| Crystal | Space group | System | Theory | Electronic DOS in a window of about ±0.4 eV centered on the Fermi energy [states/eV per atom] |
|---|---|---|---|---|
| Zr5P2Se4 | No. 12 | Pb_Zr center (site 1 of 3), 1 out of 15 | r²SCAN+SOC | 0.420 |